rock-salt PbTe (Fm-3m), (001) surface, 16.4 Å film by LDA → theoretical bandgap 0.82 eV; vs expt.: bulk PbTe (rock salt, Fm-3m): band gap = 0.31 eV (300 K)
filled skutterudite LaFe4P12, neutral iron vacancy, 34-atom cell by PBE → average outward breathing displacement of the defect's nearest neighbours 0.036 angstrom, largest atomic shift in the host crystal 0.043 angstrom
YScN2 (P4/mmm, tetragonal), (110)-oriented surface, 7.1 Å film by PBE → ionization potential 3.15 eV
lead(II) fluoride (PbF2), (001) slab, about 8 Å thick, with Sr for the outermost Pb by GLLB-SC → theoretical direct gap E_g,dir 7.763 eV
GeSi7 (Amm2, orthorhombic) by PBE → cell parameter a 3.899 angstrom, b lattice parameter 7.789 angstrom, cell parameter along the c axis 11.01 angstrom
RuNiAl2 (P4/mmm, tetragonal) by MACE-MPA-0 (machine-learned potential) → V/N 12.9 Å³/atom
BaSnPCl (R3m, rhombohedral), two-dimensional (2D) nanosheet, 2 layers by optB88-vdW → cleaving energy 0.41 J m⁻²
SnGeO4 (P2/c), neutral O vacancy (next to 2 Ge and 1 Sn), 24-atom cell, from the pure elements by r²SCAN → E_f 4.18 eV